compound & system & theory & remark & E_des of the etch product [eV] \\
\hline
CuCl(110) & reaction Cu(OH)* → Cu vacancy + Cu(OH)(g) at a top Cu atom (originally bonded to 3 Cl), 1.60 nm² cell & HSE06-D3(BJ)//r²SCAN+rVV10 & not checked against measurements; the whole slab distorted, so it may not be the real surface & 3.10 \\
glassy HfOF2 & reaction Hf(C2H5)3* + F* → Hf vacancy + HfF(C2H5)3(g) at a top Hf atom (originally bonded to 6 F), 1.39 nm² surface cell & HSE06-D3(BJ)//r²SCAN+rVV10 & not checked against measurements; one site of one small amorphous model & 2.61 \\
NiF2(110) slab & reaction NiH* + F* → Ni vacancy + NiHF(g) at a top Ni atom (originally bonded to 5 F), 1.20 nm² surface cell & RPBE//r²SCAN+rVV10 & not checked against measurements; a structure isn't fully relaxed & 3.25 \\
surface-fluorinated bixbyite In2O3(111) (F coverage: 3.4 atoms/nm²) & reaction In(CH3COO)2* + F* → In vacancy + InF(CH3COO)2(g) at a top In atom (originally bonded to 3 O and 3 F), 1.78 nm² surface cell & HSE06-D3(BJ)//r²SCAN+rVV10 & not checked against measurements; a state may be metastable & 5.48 \\